DFT results

crystal	space group	functional	incompressibility [GPa]
Ga$_{2}$AsSb	P3m1, trigonal	DFT (PBEsol)	58
Bi5SbSe4Te5	Cm	SevenNet-l3i5+D3(BJ) (machine-learned potential)	34
Ni4InGa	P-6m2	MACE-MPA-0 (machine-learned potential)	148
ScTaO4	Pbcn	MACE-MPA-0 (machine-learned potential)	194
NaLiAl$_{2}$O$_{4}$	C2/m, monoclinic	DFT (PBEsol)	143
W$_{4}$CoAl$_{7}$	Imm2, orthorhombic	MACE-MPA-0 (machine-learned potential)	152
Cu3Au-type ScIr$_{3}$	-	DFT (PBE)	246
Pt$_{5}$InPb	P4/mmm, tetragonal	PET-OMat-S (machine-learned potential)	149
Hg$_{5}$S$_{3}$Se$_{2}$	R3m, rhombohedral	Stillinger-Weber (force field)	61
Sr2TiGeO6	Fm-3m	MACE-MPA-0 (machine-learned potential)	168
W$_{2}$IrAg	Pmm2, orthorhombic	MACE-MPA-0 (machine-learned potential)	276
KHfPBr$_{2}$	P$\bar{6}$m2, hexagonal	PET-MAD-S 1.6 (machine-learned potential)	42
K$_{2}$Ca$_{2}$AsP	P4mm, tetragonal	MACE-MPA-0 (machine-learned potential)	23
In$_{5}$N$_{4}$As	Imm2, orthorhombic	DFT (PBE)	98
MoWO$_{6}$	P4/mmm, tetragonal	DFT (r2SCAN)	243
Zr$_{4}$Cu$_{4}$HgGe	Cmmm, orthorhombic	SevenNet-0 (machine-learned potential)	136